Q: What does TASK give for a threefold-coordinated Ge site (two Ge neighbors, one O neighbor) with Cl added to its dangling bond near the Al2O3/Ge(001) boundary (interface 2 (lower Ge(001) face in contact with Al2O3), 0.2 Å into the Ge) (remark: one site in one model; one charge is only metastable; a lower structure may be missing; the same calculation in HSE06 missed its lab check)?
A: The transition level above valence band of Ge (0/-1) is 0.92 eV, the transition level above valence band of Ge (0/-2) is 0.87 eV and the transition level above valence band of Ge (-1/-2) is 0.81 eV.

Q: What does HSE06 give for interstitial hydrogen near the interface between GeO2 and Ge(001) (on the a-GeO2 side, 0.3 Å from interface 1, bonds: 1 O at charge +1, 1 Ge at charge -1) (remark: one site in one model; includes a wider rearrangement of the stack; this method missed its lab check)?
A: The transition level above valence band of Ge (+1/-1) is 0.56 eV, the transition level below conduction band of Ge (+1/-1) is 0.11 eV, the transition level above valence band of amorphous GeO2 (+1/-1) is 4.10 eV and the transition level below conduction band of amorphous GeO2 (+1/-1) is 1.08 eV.